{"formula": "CdPb2SnTe4", "sg": "Cccm", "case": "[100] axis strained uniaxially by +1.6%", "xc": "GGA-PBEsol", "density of states within about 0.4 eV of the Fermi level [states/eV per atom]": 0.139, "energy relative to the unstrained cell [meV/atom]": 1.162, "uniaxial stress, positive in tension [GPa]": 0.777}
{"formula": "Fe6NbTi5", "sg": "Immm", "xc": "r²SCAN", "density of states within about 0.4 eV of the Fermi level [states/eV per atom]": 0.518, "spin polarisation near the Fermi level [%]": 51.92, "largest spin moment on one atom [μB]": 0.808}
{"formula": "CNNb2", "sg": "P-3m1", "case": "ε_biax = +1.5% in the (10-10) plane", "xc": "GGA-PBEsol", "density of states within about 0.4 eV of the Fermi level [states/eV per atom]": 0.404, "energy relative to the unstrained cell [meV/atom]": 9.389, "mean in-plane stress, positive in tension [GPa]": 9.357}
{"formula": "CPb8Si7", "sg": "R3m", "xc": "r²SCAN", "density of states within about 0.4 eV of the Fermi level [states/eV per atom]": 0.183}
{"formula": "VF3 (vanadium trifluoride)", "sg": "Pm-3m", "case": "90° spiral magnetic order", "xc": "r²SCAN", "density of states within about 0.4 eV of the Fermi level [states/eV per atom]": 0.642, "largest spin moment on one atom [μB]": 1.528, "energy relative to the parallel start [meV per V atom]": 29.05}
{"formula": "Fe2GeNi3", "sg": "P-3m1", "case": "under an applied pressure of 1.5 GPa", "xc": "GGA-PBEsol", "density of states within about 0.4 eV of the Fermi level [states/eV per atom]": 0.852, "spin polarisation near the Fermi level [%]": -37.70, "largest spin moment on one atom [μB]": 2.651}
{"formula": "As4Au2Sr3Zn2", "sg": "P-3m1", "xc": "LDA", "density of states within about 0.4 eV of the Fermi level [states/eV per atom]": 0.118}
{"formula": "Os2Pu", "sg": "P6_3/mmc", "xc": "r²SCAN", "density of states within about 0.4 eV of the Fermi level [states/eV per atom]": 1.273, "spin polarisation near the Fermi level [%]": 37.45, "largest spin moment on one atom [μB]": 4.575}
{"formula": "Ta4ReTe10", "sg": "Cm", "case": "-2% biaxial strain in the (001) plane", "xc": "rVV10", "density of states within about 0.4 eV of the Fermi level [states/eV per atom]": 0.546, "energy relative to the unstrained cell [meV/atom]": 5.947, "mean in-plane stress, positive in tension [GPa]": -1.670}
{"formula": "NiTi", "sg": "P-3", "case": "+1% strain along the [0001] axis, no transverse cell relaxation", "xc": "r²SCAN", "density of states within about 0.4 eV of the Fermi level [states/eV per atom]": 1.079, "energy relative to the unstrained cell [meV/atom]": 0.823, "uniaxial stress, positive in tension [GPa]": 1.968}
{"formula": "AsBiGa2Sn4", "sg": "P1", "xc": "SG4", "density of states within about 0.4 eV of the Fermi level [states/eV per atom]": 0.195}
{"formula": "C4H6Te4", "sg": "P2_1/c", "xc": "HSE06+D3(BJ)", "density of states within about 0.4 eV of the Fermi level [states/eV per atom]": 0.092}
{"formula": "Te6TiWZr", "sg": "P-31c", "xc": "r2SCAN+rVV10", "density of states within about 0.4 eV of the Fermi level [states/eV per atom]": 0.577, "energy relative to the P312 order [meV/atom]": -0.247}
{"formula": "Al3CrNi2", "sg": "P4/mmm", "case": "(001) in-plane biaxial strain of +2%, no out-of-plane cell relaxation", "xc": "BEEF-vdW", "remark": "not the ground state", "density of states within about 0.4 eV of the Fermi level [states/eV per atom]": 0.594, "largest spin moment on one atom [μB]": 2.287}
{"formula": "CoNi5Si6", "sg": "Pmm2", "xc": "mBEEF", "density of states within about 0.4 eV of the Fermi level [states/eV per atom]": 0.247}
{"formula": "Au6Ge5In2Sn3Sr4", "sg": "Fmm2", "xc": "r2SCAN+SOC", "density of states within about 0.4 eV of the Fermi level [states/eV per atom]": 0.264}
{"formula": "AgPSe", "sg": "Pnma", "case": "ε_biax = -1.6% in the (001) plane", "xc": "LDA", "density of states within about 0.4 eV of the Fermi level [states/eV per atom]": 0.134}
{"formula": "C6Si3TaTi2", "sg": "P3m1", "xc": "LDA", "density of states within about 0.4 eV of the Fermi level [states/eV per atom]": 0.244}
{"formula": "Ge10PbSn5", "sg": "P3m1", "case": "(0001) in-plane biaxial strain of +2%, no out-of-plane cell relaxation", "xc": "GGA-PBEsol", "density of states within about 0.4 eV of the Fermi level [states/eV per atom]": 0.142, "mean in-plane stress, positive in tension [GPa]": 2.331}
{"formula": "CrN4Ta4W3", "sg": "I4mm", "case": "ε_biax = -1.5% in the (001) plane", "xc": "LDA", "density of states within about 0.4 eV of the Fermi level [states/eV per atom]": 0.290}
{"formula": "P (elemental phosphorus)", "sg": "Immm", "case": "under an applied pressure of 4 GPa", "xc": "r2SCAN+D3(BJ)", "density of states within about 0.4 eV of the Fermi level [states/eV per atom]": 0.233}
{"formula": "Ni3Pd8Pt", "sg": "P1", "case": "[100] axis strained uniaxially by -0.8%", "xc": "GGA-PBEsol", "density of states within about 0.4 eV of the Fermi level [states/eV per atom]": 1.600, "spin polarisation near the Fermi level [%]": -42.53, "largest spin moment on one atom [μB]": 0.937, "energy relative to the unstrained cell [meV/atom]": 0.392, "uniaxial stress, positive in tension [GPa]": -1.094}
{"formula": "FeTa2W", "sg": "P4/mmm", "case": "FM spin arrangement", "xc": "GGA-PBEsol", "density of states within about 0.4 eV of the Fermi level [states/eV per atom]": 0.725, "spin polarisation near the Fermi level [%]": 19.38, "largest spin moment on one atom [μB]": 0.948}
{"formula": "Rh2AgGe", "sg": "Pm-3m", "xc": "GGA-PBEsol", "density of states within about 0.4 eV of the Fermi level [states/eV per atom]": 0.558, "shear modulus (Hill average) [GPa]": 52.35, "Young's modulus (Hill average) [GPa]": 144.2, "highest zone-centre vibration of the computed cell [cm⁻¹]": 270.9, "energy relative to the Fm-3m order [meV/atom]": -36.73, "Poisson's ratio (Hill average)": 0.377}